Computed values

A Zn atom (bonded to 4 O at 1.86 to 2.06 Å) in low-density amorphous structure of InGaZnO4 at 5.53 grams per cubic centimetre (melt-quench model no. 6, without defects) was studied in r2SCAN with semicore states (remark: such values missed their lab check; a learned potential made the glass), where its ⁶⁷Zn NQCC (C_Q) equals -24.1 MHz.